First-principles data

When an ordered monolayer of the alkyne C12H5F17 (R-C≡CH → RCC* + ½ H2, R = 1H,1H,2H,2H-perfluorodecyl) on clean tungsten (110) surface (3.54 molecules per nm², 1 per cell) is calculated with rev-vdW-DF2 (remark: this kind of calculation missed its lab check; such changes were mostly too negative), the work function difference (coated minus uncoated) is 0.57 eV.
When an ordered monolayer of the phosphonic acid C12H27O3P (R-PO(OH)2 → RPO3H* + H*, R = dodecyl, H* on a surface anion) on bare rutile TiO2(110) (2.61 molecules per nm², 1 per cell) is calculated with optB88-vdW on rev-vdW-DF2 geometries (remark: this kind of calculation missed its lab check; sensitive to the slab's thickness; such changes were mostly too negative), the change in work function after coating, taken as the vacuum-level step with band bending neglected is -1.17 eV.
When an ordered monolayer of the thiol C6H6S (R-SH → RS* + ½ H2, R = phenyl) on clean molybdenum (110) surface (3.58 molecules per nm², 1 per cell) is calculated with r2SCAN+rVV10 on rev-vdW-DF2 geometries (remark: this kind of calculation missed its lab check; such changes were mostly too negative), the work function difference (coated minus uncoated) is -1.22 eV.
We ran r2SCAN+rVV10 on rev-vdW-DF2 geometries on an ordered monolayer of the carboxylic acid C19H38O2 (R-COOH → RCOO* + H*, R = octadecyl, H* on a surface anion) on pristine m-HfO<sub>2</sub>(-111) (2.29 molecules per nm², 1 per cell) (remark: this kind of calculation missed its lab check; such changes were mostly too negative) and found that its change in work function after coating, taken as the vacuum-level step with band bending neglected is -1.44 eV.
We ran r2SCAN+rVV10 on rev-vdW-DF2 geometries on an ordered monolayer of the thiol C12H10S (R-SH → RS* + H*, R = biphenyl-4-yl, H* on a surface anion) on bare monoclinic ZrO2(-111) (4.51 molecules per nm², 2 per cell) (remark: this kind of calculation missed its lab check; such changes were mostly too negative; protons moved, so the layer isn't quite the equation's product) and found that its change in work function after coating, taken as the vacuum-level step with band bending neglected is -1.02 eV.
When an ordered monolayer of the alcohol C12H26O (R-OH → RO* + H*, R = dodecyl, H* on a surface anion) on adsorbate-free α-Al<sub>2</sub>O<sub>3</sub>(0001) (5.11 molecules per nm², 1 per cell) is calculated with optB88-vdW on rev-vdW-DF2 geometries (remark: this kind of calculation missed its lab check; such changes were mostly too negative), the change in work function after coating, taken as the vacuum-level step with band bending neglected is 1.30 eV.
We ran r2SCAN+rVV10 on rev-vdW-DF2 geometries on an ordered monolayer of the phosphonic acid C4H11O3P (R-PO(OH)2 → RPO3* + H2, R = butyl) on pristine TiN(100) (3.74 molecules per nm², 1 per cell) (remark: this kind of calculation missed its lab check; such changes were mostly too negative) and found that its work function difference (coated minus uncoated) is 0.82 eV.
When an ordered monolayer of the alkyne C12H5F17 (Si-H* + R-C≡CH → Si-CH=CHR*, R = 1H,1H,2H,2H-perfluorodecyl) on Si(100)-(2×1), with one H on each dimer atom (3.38 molecules per nm², 2 per cell) is calculated with rev-vdW-DF2 (remark: this kind of calculation missed its lab check; such changes were mostly too negative), the change in work function after coating, taken as the vacuum-level step with band bending neglected is 0.81 eV.
When an ordered monolayer of the phosphonic acid C10H6F17O3P (R-PO(OH)2 → RPO3* + H2, R = 1H,1H,2H,2H-perfluorodecyl) on clean copper (111) surface (3.04 molecules per nm², 1 per cell) is calculated with rev-vdW-DF2 (remark: this kind of calculation missed its lab check; such changes were mostly too negative), the work function difference (coated minus uncoated) is 1.21 eV.
When an ordered monolayer of the carboxylic acid C12H22O2 (R-COOH → RCOO* + H*, R = undec-10-enyl, H* on a surface anion) on pristine Cu<sub>2</sub>O(111) (3.23 molecules per nm², 1 per cell) is calculated with r2SCAN+rVV10 on rev-vdW-DF2 geometries (remark: this kind of calculation missed its lab check; such changes were mostly too negative; a non-stoichiometric surface may be more stable; protons moved, so the layer isn't quite the equation's product; includes a rearrangement of the surface), the change in work function after coating, taken as the vacuum-level step with band bending neglected is -1.14 eV.
When an ordered monolayer of the sulfonic acid C8H18O3S (R-SO3H → RSO3* + ½ H2, R = octyl) on clean ruthenium (0001) surface (4.54 molecules per nm², 2 per cell) is calculated with optB88-vdW on rev-vdW-DF2 geometries (remark: this kind of calculation missed its lab check; such changes were mostly too negative; noisy by about 0.05 eV), the work function difference (coated minus uncoated) is -2.98 eV.
When an ordered monolayer of the thiol C8H18S (R-SH → RS* + ½ H2, R = octyl) on clean cobalt (0001) surface (3.81 molecules per nm², 1 per cell) is calculated with optB88-vdW on rev-vdW-DF2 geometries (remark: this kind of calculation missed its lab check; such changes were mostly too negative; noisy by about 0.05 eV), the work function difference (coated minus uncoated) is -1.86 eV.
We ran optB88-vdW on rev-vdW-DF2 geometries on an ordered monolayer of the phosphonic acid C8H19O3P (R-PO(OH)2 → RPO3H* + ½ H2, R = octyl) on bare Au(111) (3.92 molecules per nm², 2 per cell) (remark: this kind of calculation missed its lab check; such changes were mostly too negative; noisy by about 0.05 eV; without the herringbone reconstruction) and found that its work function difference (coated minus uncoated) is -0.65 eV.
When an ordered monolayer of the aminosilane C6H17NSi (O-H* + R-SiMe2(NMe2) → O-SiMe2R* + HNMe2, R = ethyl) on β-Si<sub>3</sub>N<sub>4</sub>(0001) surface with 6.0 OH/nm² and 6.0 NH/nm² (2 molecules per nm², 1 per cell) is calculated with r2SCAN+rVV10 on rev-vdW-DF2 geometries (remark: this kind of calculation missed its lab check; such changes were mostly too negative), the change in work function after coating, taken as the vacuum-level step with band bending neglected is -1.12 eV.
When an ordered monolayer of the aminosilane C16H37NSi (O-H* + R-SiMe2(NMe2) → O-SiMe2R* + HNMe2, R = dodecyl) on hydroxylated (0001) surface of α-quartz SiO<sub>2</sub> (geminal silanols, 9.7 OH/nm²) (3.25 molecules per nm², 2 per cell) is calculated with BEEF-vdW on rev-vdW-DF2 geometries (remark: this kind of calculation missed its lab check; such changes were mostly too negative), the change in work function after coating, taken as the vacuum-level step with band bending neglected is -1.35 eV.
When an ordered monolayer of the phosphonic acid C2H7O3P (R-PO(OH)2 → RPO3H* + H*, R = ethyl, H* on a surface anion) on pristine m-WO<sub>3</sub>(001) (3.69 molecules per nm², 2 per cell) is calculated with BEEF-vdW on rev-vdW-DF2 geometries (remark: this kind of calculation missed its lab check; such changes were mostly too negative; protons moved, so the layer isn't quite the equation's product), the change in work function after coating, taken as the vacuum-level step with band bending neglected is -1.82 eV.
When an ordered monolayer of the thiol C18H38S (R-SH → RS* + ½ H2, R = octadecyl) on clean platinum (111) surface (4.28 molecules per nm², 2 per cell) is calculated with BEEF-vdW on rev-vdW-DF2 geometries (remark: this kind of calculation missed its lab check; such changes were mostly too negative), the work function difference (coated minus uncoated) is -2.09 eV.
We ran BEEF-vdW on rev-vdW-DF2 geometries on an ordered monolayer of the thiol C8H18S (R-SH → RS* + ½ H2, R = octyl) on clean silver (111) surface (5.56 molecules per nm², 2 per cell) (remark: this kind of calculation missed its lab check; without the metal adatoms that real thiolates bind; such changes were mostly too negative) and found that its work function difference (coated minus uncoated) is -0.69 eV.